{"formula": "Ni4ZnAl3", "sg": "P4/mmm, No. 123", "xc": "HSE06", "calculated energy gap [eV]": 0.0}
{"formula": "BiSeCl", "sg": "Pnma, No. 62", "xc": "HSE06@PBE", "calculated energy gap [eV]": 2.3}
{"formula": "Y2ZnIn", "case": "film with its surfaces parallel to the (110) planes, about 10 Å thick", "xc": "HSE06", "calculated energy gap [eV]": 0.0}
{"formula": "La3Ni", "sg": "Pnma", "case": "(100) surface, 7.0 Å film", "xc": "PBEsol", "calculated energy gap [eV]": 0.0}